According to r2SCAN+rVV10, an isolated Co adatom on Cu(100) whose top layer contains Ir at a fraction of 1/4 (remark: not checked against measurements; the adatom is partly embedded, or the surface buckles under it; probably depends on the cell's size; the added element's arrangement is assumed) has a barrier for exchange with a surface atom of 0.670 eV.